Calculated properties

According to r²SCAN ΔSCF on r²SCAN+rVV10 geometries, a surface O atom (bonded to H and 2 Hf; 0.5 Å below the adsorbate-free surface's top heavy atom) beside reacted EtSH (split into C2H5S (on Hf) and H (on O)) on HfO₂ (amorphous, bare surface) (coverage 0.84 per nm²) (remark: its lab check passed, but had no case like this; one small patch, and a learned potential made the glass; other products may be lower) has a core-level O 1s binding energy (from the vacuum level of the adsorbate-free surface, calibrated to one measured line) of 536.97 eV, a core-level O 1s binding-energy shift (relative to the substrate's own line) of 1.37 eV, an initial-state part of the O 1s shift (relative to the substrate's own line) of 0.40 eV and a final-state (screening) part of the O 1s shift (relative to the substrate's own line) of 0.97 eV.